Simulation summary

* initially bare amorphous InGaZnO4 surface modified by 7.7 added HCl per nm², recoil ejection of ZnCl from the surface, outward normal kick, whole ZnCl moiety with shared ligands, anchored by 1 Zn-O, 2 Zn-Cl and 1 Cl-Zn bonds, Zn 0.91 Å below the highest atom, 1.16 nm² cell, 0 K: r²SCAN (remark: a learned potential made the glass) Zn–O bond length to the surface before the recoil 1.92 Å, average Zn-Cl bond length to the surface before the kick 2.29 Å, Cl–Zn bond length to the surface before the recoil 2.34 Å, Zn-Cl bond distance internal to the group, pre-kick 2.28 Å, sum of Bader charges over the group's atoms prior to recoil 0.62 e, net Bader charge of the kicked zinc atom prior to recoil 1.22 e